MACE-MPA-0 (machine-learned potential) predicts that the (100) face of MgPb₆S₇ (magnesium lead sulfide) [C2/m] (12.9 Å film) has a surface energy σ of 0.16 J/m2.

r2SCAN+rVV10 gives the (11-20) surface of Ti2Cr2C3N [R-3m] (4.4 Å film) a surface energy σ of 3.32 J/m2.